Crystal & Symmetry & Case & Theory & Remark & Result \\
\hline
RuH(CO)$_{4}$⁺ + H dissociation channel of the isolated, rearranged RuH$_{2}$(CO)$_{4}$⁺ ion & - & - & ωB97M-V//ωB97X-D3(BJ) & not checked against measurements & dissociation energy at 0 K 1.89 eV \\
pseudomorphic Al on Ag(100) & - & - & PBEsol & the same calculation in r2SCAN+rVV10 missed its lab check on wetting & energy per atom to add monolayer 1 from the unstrained bulk metal (negative if it wets) 0.04 eV; energy per atom to add monolayer 2 from the unstrained bulk metal -0.17 eV; energy per atom to add monolayer 3 from the unstrained bulk metal 0.05 eV; change in surface energy from the first monolayer, against the bulk metal 0.08 J/m²; binding energy per atom of the first monolayer against free atoms (positive if bound) 3.77 eV; energy per atom to bury the first monolayer under the substrate's top layer -0.35 eV \\
substitutional Sn on the In site in freestanding InSe monolayer & - & - & rev-vdW-DF2 & - & most stable charge with Fermi level in mid gap 1 e \\
gas-phase ion-pair dissociation e⁻ + RuF2Cl2 → RuFCl2⁺ + F⁻ + e⁻ & - & - & r2SCAN-D4//ωB97X-D3(BJ) & not checked against measurements; a ground state's spin is unsure & thermochemical threshold energy at 0 K 9.69 eV \\
low quartz (SiO$_{2}$) & - & O self-interstitial paired with the O self-interstitial, charge +1, spin 1/2, about C2 symmetry & PBEsol on HSE06 geometries & - & net spin on all the O atoms 0.99 electrons; net spin on all the Si atoms 0.01 electrons \\
gaseous MoCp2F⁻ & - & singlet, anion of: bis(cyclopentadienyl)fluoromolybdenum & ωB97X-D3(BJ) & - & Hirshfeld charge on the Mo atom 0.39 e; Hirshfeld charge on each cyclopentadienyl ligand -0.50 e; Hirshfeld charge on the F atom -0.40 e \\
LiF (100) & - & top Li atom (originally bonded to 5 F) carrying 1 PMe3, 1.18 nm² cell & r2SCAN+rVV10 & - & Bader charge of the Li atom 0.91 e; total Bader charge of the ligands 0.02 e; outward displacement of the Li atom 0.16 Å; length of the Li atom's shortest bond to the surface 1.99 Å; number of the Li atom's remaining bonds to the surface 5 \\
rhombohedral YOF & - & H incorporated on the F sublattice & DD-RSH-CAM & - & distance from the H atom to its nearest neighbour, Y (charge -2) 2.31 Å; displacement of the H atom from the lattice site (charge -2) 0.04 Å \\
Ge & - & Cr interstitial, in the growth that favours it most, with chemical potentials relative to the elements of -0.02 eV for Cr & r2SCAN with HSE06 band edges & an unsure finite-size correction; a lower state may be missing; the defect may not keep this charge in a larger cell; not checked against measurements & formation energy with Fermi level at valence band top (charge +2) 2.02 eV \\
AlAs & - & vacancy on the As sublattice paired with a H interstitial, charge -2, Cs symmetry, local vibrational mode: the 2nd highest of 4, a bend or wag of H across its bonds to Al and Al & r2SCAN & less sure, as it changed much in a smaller cell & share of the mode's kinetic energy (on the defect's H) 0.89; angle of the motion from a ⟨110⟩ direction (for the defect's H) 0 degrees \\
a single W adatom on Cu(110) & - & - & transition-state theory on PBEsol with r2SCAN+rVV10's prefactor & the same calculation in r2SCAN+rVV10 missed its lab check on barriers; the adatom is metastable, as it's lower once it enters or rearranges the surface; functionals disagree on its spin; the prefactor is assumed, and may be tenfold off & rate per path of hopping in the easiest direction (25 °C) 5.3e+10 s⁻¹; rate per path of hopping in the easiest direction (100 °C) 1.2e+11 s⁻¹ \\
Mo & Im-3m & free-standing 1.12 nm thick (110) film, 5 atomic layers, with 7.1 H atoms/nm² adsorbed in an ordered layer on the top face, 300 K, current along [001] & PBEsol on rescaled r2SCAN geometries & not checked against measurements & ballistic conductance per width 17.1 G₀/nm; ballistic conductance per cross-sectional area 1.20 ×10¹⁵ S/m²; ratio to the bulk's ballistic conductance per area 0.914; ratio to the bulk's conductivity (at the same constant relaxation time) 0.677; ratio to the clean film's ballistic conductance (along the same crystal direction) 0.836 \\
amorphous InGaZnO4 (cooled at 270 K/ps) & - & O atom (bonded to 1 In, 1 Ga and 1 Zn; 2.89 Å from the defect) at an O vacancy (charge 0; the missing O was bonded to 1 In, 1 Ga and 1 Zn; nearest metals Ga at 1.6 Å, In at 2.4 Å, Zn at 2.5 Å, Zn at 2.8 Å and In at 3.0 Å) & HSE06 on r2SCAN geometries & such values missed their lab check; a learned potential made the glass; it may ionize in a larger cell & quadrupole coupling C_Q of ¹⁷O 5.88 MHz \\
aqueous cleavage of the Si-B bond of Si(OH)3-BH3⁻ (a cluster model of boron-doped silicon) by water & - & 3 further explicit waters, in pure water, direct path with no adduct & ωB97M-V/SMD//B3LYP-D4 & this method missed its lab check & Gibbs energy of the product complex relative to the separated reactants (25 °C) -89.7 kJ/mol \\
monoclinic (P21/c) ZrO2 with Sc on 6.25% of the cation sites, compensating vacancies on 1.56% of the O sites and uncompensated vacancies on 3.12% of the O sites & - & stress-free, one quasi-random Zr30Sc2O61 cell & r2SCAN+rVV10 & - & mean Born effective charge of Sc 4.06 e; mean Born effective charge of Zr 5.15 e; mean Born effective charge of O -2.66 e \\
amorphous In$_{2}$O$_{3}$ & - & O atom (neighbours In at 2.13 Å (which has 5 O), In at 2.15 Å (6 O), In at 2.51 Å (6 O), In at 2.54 Å (6 O); 1.97 Å from the defect) at an O vacancy (charge +2; the missing O was bonded to 4 In; nearest metals In at 2.0 Å, In at 2.4 Å, In at 2.5 Å, In at 2.7 Å and In at 3.2 Å), 1 eV broadening, energy scale calibrated to ZnO's measured peak & r2SCAN with a full core hole & such values missed their lab check; a learned potential made the glass; includes a lasting rearrangement of the glass & onset of the O K-edge absorption (where the cross-section reaches 0.25 Mb) 531.29 eV; centroid of the O K-edge absorption (over 528 to 548 eV) 537.78 eV; peak energy of the O K-edge absorption (1st of 3 peaks) 532.9 eV; peak energy of the O K-edge absorption (2nd of 3 peaks) 536.7 eV; peak energy of the O K-edge absorption (3rd of 3 peaks) 539.5 eV \\